First-principles data

According to transition-state theory on rev-vdW-DF2//r2SCAN+rVV10, the reaction Si2H6(g) + H* → SiH3* + SiH4(g) (exchange with a surface group; the molecule's Si atom gives one of its own H atoms to the leaving group, and takes the surface's) at a surface Si atom on H-covered Si(001)-(2×1) whose reaction site has one C atom directly underneath (in-plane supercell area 2.36 nm²) (remark: not checked against measurements) has a lg(k/s⁻¹), adsorbed state → TS, at 800 °C of 4.1.